Simulation summary

Compound, Space group, Case, Method, Remark, Average in-plane stress (σxx + σyy)/2 (tensile > 0) [GPa]
Sn₃Si₄C₃, "R3m, no. 160", biaxially strained by +1% in the (0001) plane, r²SCAN, -, 1.777
BeCdSe₂, "Cm, no. 8", "(010) plane strained biaxially by -2.25%, remaining dimensions unchanged", GGA-PBEsol, -, -3.834
SnSeTe, "P3̄m1, no. 164", biaxially strained by +3% in the (0001) plane, LDA, -, 1.069
Bi2O2S, P-3m1, +1% biaxial strain in the (0001) plane, SOGGA11, -, 1.271
CdZn₂In₂O₆, "R3m, no. 160", "(112̄0) plane strained biaxially by +3%, remaining dimensions unchanged", r²SCAN, -, 8.113
InGa3As2Sb2, R3m, -3% biaxial strain in the (11-20) plane, r2SCAN0+SOC, -, -4.311
Ba₂Zn₄Bi₃P, "C222, no. 21", biaxially strained by +1.5% in the (001) plane, SOGGA, -, 1.481
Y₃Rh₂Ag, "P4/mmm, no. 123", biaxially strained by -1.5% in the (001) plane, WC, -, -2.296
Sb2O5, Fdd2, +1% biaxial strain in the (001) plane, r²SCAN, doubtful: two programs disagree under PBEsol, 1.154
InGa2BSb3P, Cm, +2% biaxial strain in the (010) plane, GGA-PBEsol, -, 2.209
La₂FeAlO₆, "I4/m, no. 87", biaxially strained by +1.5% in the (001) plane, r²SCAN, not the ground state, 4.476
WO₃, "P4̄2₁m, no. 113", biaxially strained by -1.5% in the (100) plane, r2SCAN+rVV10, -, -0.552
rhombohedral BaBiO3, R-3, "+2.25% biaxial strain in the (11-20) plane, other dimensions held", r2SCAN+rVV10, -, 5.296